| Formula | Symmetry | Case | expt. | Theory | Remark | Result |
|---|---|---|---|---|---|---|
| ZnHgSSe | P3m1 | - | - | MACE-MPA-0+D3(BJ) (machine-learned potential) | - | formation energy -0.46 eV atom⁻¹ |
| wurtzite SiGe | - | (11-20) facet, 7.9 Å film, hydrogen-capped | - | HSE06@PBE | - | EA 2.84 eV |
| beta-diplatinum silicide | - | (10-10) facet, 22.5 Å film | - | DFT (PBEsol) | - | nearest-neighbor distance averaged over all atoms 2.403 Å; slab thickness between the outermost nuclei 20.87 Å; closest atom–atom distance 2.299 Å |
| PtCu5 | Cmmm | neutral V_{Cu} defect (site 2 of 3), 36-atom cell, Pt-rich | - | DFT (PBEsol) | - | formation energy E_f 1.30 eV |
| PbSe | - | sheet | - | DFT (PBE) | - | EA 3.22 eV |
| NbS2 (niobium disulfide) | P63/mmc | Bi_{Nb} defect, 1 in 8 | - | PBE+D3(BJ) | doubtful: the cells may differ in a second way, such as a distortion that only some of them made, so their differences needn't come from the stated change | average DOS within approximately ±0.4 eV of the Fermi level 0.544 states/eV per atom |
| K2S | Fm-3m | neutral Li interstitial, 24-atom cell | - | DFT (PBEsol) | doubtful | total magnetization of the cell 0.111 μB; largest atomic spin magnetic moment 0.001 μB |
| HfZrC2 | R-3m | (11-20) surface, 4.9 Å film | - | DFT (PBEsol) | - | calculated energy band gap 0.00 eV |
| HfZrO4 | P21/m | (010) surface, 3.6 Å film | - | DFT (PBEsol) | - | EA 2.69 eV |
| β-lithium nitride | - | - | Li3N (P6/mmm): band gap 2.2 eV (300 K) | DFT (PBE) | - | calculated largest spacing between adjacent energy levels near the Fermi level 1.264 eV; calculated gap between the highest occupied and lowest unoccupied levels 1.264 eV |
| Y2TeO6 | R-3 | (10-11) surface, 9.8 Å film | - | DFT (PBEsol) | - | EA 3.13 eV |
| ZnSnSb2 | I-42d | (110) surface, 6.6 Å film | - | DFT (PBE) | - | work function φ 4.66 eV |